First-principles data

## bare TiN(100), reaction Ru(EtCp)(NC4H4) → C11H12NRu* + H* (by C-H scission, on the surface's metal atoms; Ru(EtCp)(NC4H4) = (ethylcyclopentadienyl)(pyrrolyl)ruthenium), 1.16 nm² cell, gas at 10 Pa
transition-state theory on rev-vdW-DF2//r²SCAN+rVV10 results
remark: this method missed its lab check on sticking probabilities; a lower, reacted state exists; a structure isn't fully relaxed; assumes that the H is carried off
log10(r_net / s⁻¹) per site at 150 °C, competing reactions neglected: -9.2
log10(r_net / s⁻¹) per site at 250 °C, competing reactions neglected: -4.9
log10(r_net / s⁻¹) per site at 350 °C, competing reactions neglected: -1.9
log10(r_net / s⁻¹) per site at 450 °C, competing reactions neglected: 0.2

## clean (111) facet of Cu, reaction HfCp(NMe2)3 → Hf(C5H5)(NMe2)2* + NMe2* (HfCp(NMe2)3 = (cyclopentadienyl)tris(dimethylamido)hafnium) at a full inhibitor layer of octylphosphonic acid (bound by OctPO3H2 → PC8H18O3* + ½ H2; 5.4 per nm²), 1.48 nm² cell, gas at 10 Pa
transition-state theory on rev-vdW-DF2//r²SCAN+rVV10 results
remark: not checked against measurements; a structure isn't fully relaxed; a surface atom is drawn up, over an unknown barrier; from a constrained structure, not a true saddle; its electronic state is in doubt; the final products' energy is unknown; with estimated vibrations
log10(r_net / s⁻¹) per site at 150 °C, competing reactions neglected: -47.4
log10(r_net / s⁻¹) per site at 250 °C, competing reactions neglected: -39.4
log10(r_net / s⁻¹) per site at 350 °C, competing reactions neglected: -34.0

## a-HfO2 with a surface OH coverage of 6.7 per nm², reaction C6H15Si* + H2O → C6H16OSi + H* at a full inhibitor layer of butyl(dimethylamino)dimethylsilane (bound by SiMe2(nBu)(NMe2) + H* → SiC6H15* + C2H7N; 2.5 per nm²), 1.19 nm² cell, gas at 10 Pa
transition-state theory on rev-vdW-DF2//r²SCAN+rVV10 results
remark: r2SCAN+rVV10 missed its lab check on layers' densities and losses; one patch of a glass that a learned potential made; other bonds change too; the loss may only thin the layer; the saddle may be that of another motion; with estimated vibrations
log10(r_net / s⁻¹) per site at 150 °C, competing reactions neglected: -2.6
log10(r_net / s⁻¹) per site at 250 °C, competing reactions neglected: -1.8
log10(r_net / s⁻¹) per site at 350 °C, competing reactions neglected: -1.4
log10(r_net / s⁻¹) per site at 450 °C, competing reactions neglected: -1.1

## 2×1 reconstruction of Si(100) with one NH2 and one H coadsorbed on each dimer and NH2 at the same end of every dimer in a row, reaction MoO2Cl2 → MoOCl2* + O*, 1.18 nm² cell, gas at 10 Pa
transition-state theory on rev-vdW-DF2//r²SCAN+rVV10 results
remark: this method missed its lab check on sticking probabilities; an approximate top, which may be no true saddle; its electronic state is in doubt; with estimated vibrations
log10(r_net / s⁻¹) per site at 150 °C, competing reactions neglected: 1.3
log10(r_net / s⁻¹) per site at 250 °C, competing reactions neglected: 0.6
log10(r_net / s⁻¹) per site at 350 °C, competing reactions neglected: 0.1
log10(r_net / s⁻¹) per site at 450 °C, competing reactions neglected: -1.4

## amorphous SiO2 with 4.1 OH per nm², reaction O-H* + MoO2Cl2 → O-MoO2Cl* + HCl at a full inhibitor layer of octylphosphonic acid (bound by OctPO3H2 + OH* → PC8H18O3* + H2O; 4.1 per nm²), less one molecule per cell,, 1.45 nm² cell, gas at 10 Pa
transition-state theory on HSE06-D3(BJ)//r²SCAN+rVV10 results
remark: not checked against measurements; from a constrained structure, not a true saddle; one patch of a glass that a learned potential made; the reference layer relaxed to a lower form; the separated products may be too high; the slab has a lower form; the top may be a constrained point on the way into the layer; with estimated vibrations
log10(r_net / s⁻¹) per site at 250 °C, competing reactions neglected: 1.2
log10(r_net / s⁻¹) per site at 400 °C, competing reactions neglected: 0.7
log10(r_net / s⁻¹) per site at 550 °C, competing reactions neglected: 0.5

## a-Al2O3 with a surface OH coverage of 7.2 per nm², reaction [C5H7O2]* + MoCl5 → Cl* + [C5H7O2]MoCl4* at a full inhibitor layer of acetylacetone (enol) (bound by Hacac + OH* → C5H7O2* + H2O; 3.6 per nm²), less one molecule per cell,, 1.11 nm² cell, gas at 10 Pa
transition-state theory on HSE06-D3(BJ)//r²SCAN+rVV10 results
remark: not checked against measurements; an unconfirmed saddle; its electronic state is in doubt; one patch of a glass that a learned potential made; the product can fall back, so it assumes a further step that takes 1 s; the slab has a lower form; with estimated vibrations
log10(r_net / s⁻¹) per site at 250 °C, competing reactions neglected: -13.3
log10(r_net / s⁻¹) per site at 400 °C, competing reactions neglected: -13.4
log10(r_net / s⁻¹) per site at 550 °C, competing reactions neglected: -13.5

## amorphous Si3N4 with 4.3 NH2 and 4.3 NH per nm², carrying the product of RuCpEt(CO)2 → RuC9H10O2* (with new covalent bonds), reaction Ru(C5H5)Et(CO)2* + H2 → RuH(C5H5)(CO)2* + C2H6, 1.16 nm² cell, gas at 10 Pa
transition-state theory on HSE06-D3(BJ)//r²SCAN+rVV10 results
remark: not checked against measurements; a higher saddle may lie on the way; an approximate top, which may be no true saddle; its edge-sharing tetrahedra may be unusually reactive; one patch of a glass that a learned potential made; the adsorbed and transition states count from slightly different forms of the surface; the reference surface relaxed to a lower form; the slab has a lower form; with estimated vibrations
log10(r_net / s⁻¹) per site at 150 °C, competing reactions neglected: -19.3
log10(r_net / s⁻¹) per site at 250 °C, competing reactions neglected: -15.1
log10(r_net / s⁻¹) per site at 350 °C, competing reactions neglected: -12.3
log10(r_net / s⁻¹) per site at 450 °C, competing reactions neglected: -10.3

## bare W(110), reaction Hf(NMe2)4 → C8H23HfN4* + H* (by C-H scission; Hf(NMe2)4 = tetrakis(dimethylamido)hafnium) at a full inhibitor layer of (tert-butyl)(dimethylamino)dimethylsilane (bound by SiMe2(tBu)(NMe2) → SiC8H20N* + ½ H2; 2.0 per nm²), 1.48 nm² cell, gas at 10 Pa
transition-state theory on rev-vdW-DF2//r²SCAN+rVV10 results
remark: not checked against measurements; a product has no bond to the surface, and might desorb; assumes that the H is carried off; the inhibitors move aside, over an unknown barrier; with estimated vibrations
log10(r_net / s⁻¹) per site at 150 °C, competing reactions neglected: -28.5
log10(r_net / s⁻¹) per site at 250 °C, competing reactions neglected: -24.4
log10(r_net / s⁻¹) per site at 350 °C, competing reactions neglected: -21.5